Computed values

Within r2SCAN+rVV10, the reaction B-O + CH3OH → B-OCH3 + H-O of one molecule with one B-O bond in borophosphosilicate glass with a 3:2:14 molar ratio of boron to phosphorus to silicon (model composition Si28B6P4O75) (at one 1.35 Å bond picked as typical, with the attacked B bonded to 3 O, and the leaving O to 1 B and 1 Si at an angle of 149° to the bond, with the molecule beside it, before it reacts) (remark: the glass is a bond-switching model) is found to have a distance of the departing oxygen atom from the attacked boron atom of 1.41 angstrom, a separation between the B under attack and the incoming molecule's O of 1.67 angstrom, an O–H distance (O from the molecule, H the transferred atom) of 0.98 angstrom and a distance d(O–H) between the leaving and transferred atoms of 2.71 angstrom.